First-principles data

[RPBE] CoAl (cobalt aluminide) in No. 221, compression ∥ [100], all other σij = 0: true compressive stress (at 0.8% compressive strain) = 1.69 GPa, true compressive stress (at 2% compressive strain) = 4.74 GPa, true compressive stress (at 4% compressive strain) = 10.5 GPa, true compressive stress (at 6% compressive strain) = 17.3 GPa
[r2SCAN] PtAl2 (platinum dialuminide) in No. 225, fluorite structure, uniaxial compression along [111], other stress components relaxed: true compressive stress (at 0.8% compressive strain) = 1.10 GPa, true compressive stress (at 2% compressive strain) = 2.65 GPa, true compressive stress (at 4% compressive strain) = 5.63 GPa, true compressive stress (at 6% compressive strain) = 8.92 GPa